{"compound": "AsSSc", "space_group": "P4/nmm", "system": "(100)-oriented surface, slab thickness = 10.9 Å", "method": "HISS", "IP [eV]": 5.3}
{"compound": "CdZnO2", "space_group": "Pna21", "system": "(010) surface, 6.9 Å film", "method": "r2SCAN+D3(BJ)-ATM", "IP [eV]": 6.0}
{"compound": "Hf2S2SeTe", "space_group": "Pm", "system": "atomically thin sheet, 1L", "method": "HSEsol", "remark": "doubtful", "IP [eV]": 5.4}
{"compound": "Ba2TlPCl2", "space_group": "P-6m2", "system": "(11-20) surface, 4.4 Å film", "method": "PBE0@PBE", "IP [eV]": 3.7}